Task: estimate the PET-OMat-S (machine-learned potential) result for Ta$_3$V$_2$Ni [Cmmm, no. 65].
Answer: G$_{VRH}$ 44.81 GPa, VRH-averaged elastic modulus E 124.5 GPa, ω$_{max}$(Γ) of the simulation cell 234.7 cm^-1, alloy formation enthalpy from the Cmmm parent compounds V$_5$Ni and Ta$_5$Ni -10.79 meV per atom, Poisson's ratio (Hill) 0.389 and longitudinal wave velocity of the polycrystalline aggregate 4.419 km/s

Q: What does PBEsol give for the (100) surface plane of Ti$_5$Cu [Cmmm, no. 65] (film 8.0 angstroms in thickness)?
A: The surface formation energy is 1.9 J m-2.

Task: estimate the r2SCAN+D3(BJ) result for a Ba dopant on a Rb site in Rb$_2$K$_2$CdP$_2$ [R$\bar{3}$m, no. 166] (1 out of 8).
Answer: energy of substitution -0.3 eV

Task: estimate the PBE0 result for ordered InP$_{0.5}$Sb$_{0.5}$ [P3m1, no. 156].
Answer: computed widest gap in the density of states around E$_F$ 0.352 eV and computed HOMO-LUMO gap 0.352 eV